crystal, method, remark, "formation energy (against CH4(g), NH3(g) and H2(g)) [eV]"
CH3N(CH2)CH3* on Ru(0001), optB88-vdW//rev-vdW-DF2, the same calculation in rev-vdW-DF2 missed its lab check, 1.58